Calculated properties

| crystal | system | functional | remark | result |
|---|---|---|---|---|
| fluorinated monoclinic HfO2(-111), with 18.3 F per nm² | ligand transfer F* + Zn(CH3)2 → CH3* + ZnF(CH3), which hands CH3 to a top Hf atom (originally bonded to 5 F and 3 O), 1.31 nm² cell | r2SCAN+rVV10 | this method missed its lab check on barriers; a lower path may exist; the starting site has a lower form; the surface is metastable, as it has a lower form | activation barrier (from the adsorbed state) 0.74 eV; transition-state energy (relative to the separated reactants) 0.28 eV; reverse barrier (from the adsorbed products) 0.69 eV; overall barrier (largest rise from any state to a later one, desorption included) 1.68 eV |
| NH₂/NH-terminated β-Si₃N₄(0001) (6.0 NH₂ nm⁻², 6.0 NH nm⁻²) | reaction N-H* + Mo(NtBu)2(NMe2)2 → N-Mo(NtBu)2(NMe2)* + HNMe2 (first ligand exchange), surface cell area 1.50 nm² | rev-vdW-DF2//r2SCAN+rVV10 | r2SCAN+rVV10 missed its lab check on barriers | activation barrier (from the adsorbed state) 0.94 eV; transition-state energy (relative to the separated reactants) 0.29 eV; reverse barrier (from the adsorbed products) 0.55 eV |
| otherwise clean Si(111)-2×2 with adatoms | reaction H* + H* → H2(g) (recombinative desorption) at an adatom and the nearest rest atom (Si-H and Si-H), 1.54 nm² cell | RPBE//r2SCAN+rVV10 | r2SCAN+rVV10 missed its lab check on barriers | activation barrier 2.22 eV; reverse barrier (from the adsorbed products) 0.84 eV |
| Si0.5Ge0.5(100)-(2×1), with one H on each dimer atom | etch step (*Ge)2SiH2 → the surface without it + SiH2(g) (SiH2 leaving; once the site has reacted with 1 H2), at the Si that starts bonded to H at 1.49, H at 1.49, Ge at 2.38 and Ge at 2.38 Å, whose 2.38 Å bond breaks, 1.22 nm² cell | HSE06-D3(BJ)//r2SCAN+rVV10 with a ωB97M-V cluster correction | r2SCAN+rVV10 missed its lab check on barriers; no saddle was found; one random arrangement of the alloy | activation barrier 4.44 eV |
| methylated a-SiO₂ (SiOCH model) with 2.8 Si-CH₃ and 1.4 OH per nm² | reaction O-H* + benzaldehyde → O-(benzaldehyde·H)*, 1.45 nm² surface unit cell | optB88-vdW//r2SCAN+rVV10 | r2SCAN+rVV10 missed its lab check on barriers; a lower, reacted state exists; one patch of a glass that a learned potential made; the slab may have a lower form | activation barrier (from the adsorbed state) 1.47 eV |
| Mo(110), with half a layer of O in threefold hollows (2×1) | reaction SiMe3(NMe2) → SiMe3* + NMe2* (SiMe3(NMe2) = (dimethylamino)trimethylsilane), 1.12 nm² cell | optB88-vdW//r2SCAN+rVV10 | r2SCAN+rVV10 missed its lab check on barriers | activation barrier (from the adsorbed state) 0.59 eV; transition-state energy (relative to the separated reactants) -0.31 eV |
| germanium (100)-(2×1) surface passivated with one OH and one H per dimer, OH groups in a line on one side of the dimer row | reaction O-H* + HfCl4 → O-HfCl3* + HCl (first ligand exchange), surface cell area 1.28 nm² | ωB97M-V//r2SCAN+rVV10 | r2SCAN+rVV10 missed its lab check on barriers | activation barrier (from the adsorbed state) 0.97 eV; transition-state energy (relative to the separated reactants) -0.90 eV; reverse barrier (from the adsorbed products) 0.07 eV; overall barrier (largest rise from any state to a later one, desorption included) 1.00 eV |
| hydroxylated rutile SnO₂(110) at terminal and bridging OH coverages of 4.7 and 4.7 per nm² | reaction O-Sn(NMe2)3* → O-SnH(NMe2)2* + MeN=CH2 (β-hydride elimination; following O-H* + Sn(NMe2)4 → O-Sn(NMe2)3* + HNMe2; the grafted Sn is bonded to one O and one OH of the surface), surface cell area 1.29 nm² | HSE06-D3(BJ)//r2SCAN+rVV10 | not checked against measurements; a lower path may exist; other bonds change too; sensitive to the slab's thickness | activation barrier (from the start of the path) 1.97 eV; reverse barrier (from the adsorbed products) 1.11 eV |
| Re(0001) with 1.0×10¹⁴ F/cm² on its terrace | etch step *ReF2 + *F → ReF3(g) (the Re is an adatom, and takes F from the terrace), surface unit cell of 1.05 nm² | r2SCAN+rVV10 | not checked against measurements | activation barrier 0.67 eV; reverse barrier (from the adsorbed products) 0.62 eV |
| amorphous Al₂O₃ film surface with an areal OH density of 7.2/nm² | reaction C11H19O2* + H* → Hthd at a full inhibitor layer of 2,2,6,6-tetramethyl-3,5-heptanedione (enol) (bound by Hthd + OH* → C11H19O2* + H2O; 1.8 per nm²), 1.11 nm² surface unit cell | ωB97M-V//r2SCAN+rVV10 | r2SCAN+rVV10 missed its lab check on layers' densities and losses; crowded by its periodic images; one patch of a glass that a learned potential made; the slab has a lower form | activation barrier 1.45 eV |